Computed values

compound  space group  case  theory  remark  result
bare Si(001)-2×1  -  band of the Ge-H stretch of GeH bonded to three Si (one mode per cell) at the reacting site after the step AsH3(g) → AsH2* + H* (at neighbouring atoms of two dimers in one row (bare Si and bare Ge)), 2.4 nm² cell  rev-vdW-DF2  the product may have lower forms  band position (harmonic approximation) 1997 cm^-1
OH-terminated α-cristobalite SiO$_2$(101) with 4.9 single Si-OH groups per nm²  -  band of the torsion of OH bonded to Si (the 3rd highest in wavenumber of 3 such; one mode per cell) at the reacting site after the step O-H* + SiMe2(NMe2)2 → O-SiMe(NMe2)2* + CH4, 1.6 nm² cell  rev-vdW-DF2  such values missed their lab check in r2SCAN+rVV10; the product may have lower forms; less sure, as it couples to atoms that were held  band position (harmonic approximation) 617 cm^-1
(0001)-oriented β-Si$_3$N$_4$ with 6.0 NH$_2$ and 6.0 NH surface species per nm²  -  band of the N-C stretch of CH3 bonded to N (the 3rd highest in wavenumber of 3 such; 2 modes per cell) at the reacting site after the step N-H* + Hf(NEtMe)4 → N-Hf(NEtMe)3* + HNEtMe, 1.5 nm² cell  rev-vdW-DF2  such values missed their lab check in r2SCAN+rVV10; the product may have lower forms  harmonic band position averaged over modes with intensities as weights 976 cm^-1
monoclinic HfO2  P21/c  Si on Hf's site next to interstitial N, charge +3, C1 symmetry, local vibrational mode: the 2nd highest of 4  r2SCAN meta-GGA  its lab check passed, but had no case like this  harmonic wavenumber ν̃ 887 cm^-1; harmonic vibrational frequency with the defect's ¹⁴N replaced by ¹⁵N 870 cm^-1; harmonic wavenumber after ¹⁶O → ¹⁸O isotopic substitution of one oxygen atom 1.36 Å from the defect's nitrogen 878 cm^-1
adsorbate-free α-Al$_2$O$_3$(0001)  -  band of the antisymmetric N-C stretch of CH3 bonded to N (mixed with the skeletal bend at Al bonded to N and three O; one mode per cell) at the reacting site after the step SiMe3(NMe2) → SiMe3* + NMe2*, 1.4 nm² cell  r2SCAN+rVV10  such values missed their lab check in r2SCAN+rVV10; the product may have lower forms  band position (harmonic approximation) 1176 cm^-1; harmonic wavenumber with deuterium substituted for hydrogen 1173 cm^-1
AlN(10-10), with one NH2 on each top Al and one H on each top N  -  band of the scissor of NH2 bonded to Al (6 modes per cell), 0.9 nm² cell  rev-vdW-DF2  -  harmonic band position averaged over modes with intensities as weights 1518 cm^-1
GaN(0001) with 0.75 ML NH$_2$ and 0.25 ML NH$_3$ on the top-layer Ga atoms  -  band of the N-H stretch of hydrogen-bonded NH3 bonded to Ga (mixed with the N-H stretch of hydrogen-bonded NH2 bonded to Ga; the highest in wavenumber of 3 such; 3 modes per cell), 1.0 nm² cell  GGA-PBEsol  the slab has an unscreened polarization field  harmonic band position averaged over modes with intensities as weights 3214 cm^-1
4H-SiC  -  Mg$_{\mathrm{Si}}$-C$_{\mathrm{i}}$ complex, 4H polytype, charge 0, C1 symmetry, local vibrational mode: the highest of 2, mainly a stretch of C-C  PBEsol at r2SCAN's lattice  the structure may be metastable in r2SCAN  harmonic wavenumber ν̃ 1887 cm^-1